DFT results

hybrid DFT (HSE06) predicts that the (10-10) surface plane of Ca$_3$Pt$_2$In$_3$ (space group No. 189) (film thickness 12.7 Å) has an electron work function of 2.93 eV. hybrid DFT (HSE06) gives the (0001) surface plane of Ta$_2$Mo$_3$ (space group No. 166) (film thickness 13.9 Å) an electron work function of 3.69 eV.